Simulation summary

| formula | system | functional | result |
|---|---|---|---|
| isolated neutral Na–Lu diatomic system | most stable electronic state found within the spin-unrestricted approach | scalar-relativistic r²SCAN | expectation value of S² (1.2 Å apart) 1.01; expectation value of S² (1.3 Å apart) 1.01; expectation value of S² (1.4 Å apart) 2.09; expectation value of S² (1.5 Å apart) 2.06; expectation value of S² (1.6 Å apart) 2.07; expectation value of S² (1.8 Å apart) 2.08 |
| isolated neutral Ru–Ba diatomic system | most stable electronic state found within the spin-unrestricted approach | scalar-relativistic r²SCAN | expectation value of S² (0.8 Å apart) 2.01; expectation value of S² (0.9 Å apart) 0.66; expectation value of S² (1 Å apart) 0.00; expectation value of S² (1.1 Å apart) 0.00; expectation value of S² (1.2 Å apart) 0.00; expectation value of S² (1.3 Å apart) 0.00 |
| an isolated pair of neutral Ga and Ag atoms | lowest electronic state found, spin-unrestricted | scalar-relativistic r²SCAN | expectation value of S² (0.3 Å apart) 2.01; expectation value of S² (0.35 Å apart) 0.00; expectation value of S² (0.4 Å apart) 0.00; expectation value of S² (0.45 Å apart) 0.00; expectation value of S² (0.5 Å apart) 2.01; expectation value of S² (0.6 Å apart) 2.01 |
| isolated neutral Na–Cl diatomic system | most stable electronic state found within the spin-unrestricted approach | scalar-relativistic r²SCAN | expectation value of S² (1.5 Å apart) 0.00; expectation value of S² (1.6 Å apart) 0.00; expectation value of S² (1.8 Å apart) 0.00; expectation value of S² (2 Å apart) 0.00 |
| isolated neutral Sr–Re diatomic system | most stable electronic state found within the spin-unrestricted approach | scalar-relativistic r²SCAN | expectation value of S² (1.4 Å apart) 0.75; expectation value of S² (1.5 Å apart) 0.75; expectation value of S² (1.6 Å apart) 0.76; expectation value of S² (1.8 Å apart) 0.76; expectation value of S² (2 Å apart) 3.86; expectation value of S² (2.2 Å apart) 3.93 |
| an isolated pair of neutral Rb and Nb atoms | lowest electronic state found, spin-unrestricted | scalar-relativistic r²SCAN | expectation value of S² (0.3 Å apart) 2.01; expectation value of S² (0.35 Å apart) 0.00; expectation value of S² (0.4 Å apart) 0.00; expectation value of S² (0.45 Å apart) 0.00; expectation value of S² (0.5 Å apart) 2.01; expectation value of S² (0.6 Å apart) 2.00 |
| isolated neutral Li–Mn diatomic system | most stable electronic state found within the spin-unrestricted approach | scalar-relativistic r²SCAN | expectation value of S² (0.07 Å apart) 2.00; expectation value of S² (0.1 Å apart) 2.00; expectation value of S² (0.125 Å apart) 2.00; expectation value of S² (0.15 Å apart) 2.01; expectation value of S² (0.2 Å apart) 2.01; expectation value of S² (0.25 Å apart) 2.01 |
| isolated neutral Mn–Sr diatomic system | most stable electronic state found within the spin-unrestricted approach | scalar-relativistic r²SCAN | expectation value of S² (0.25 Å apart) 0.76; expectation value of S² (0.3 Å apart) 0.76; expectation value of S² (0.35 Å apart) 8.75; expectation value of S² (0.4 Å apart) 8.75; expectation value of S² (0.45 Å apart) 8.75; expectation value of S² (0.5 Å apart) 0.76 |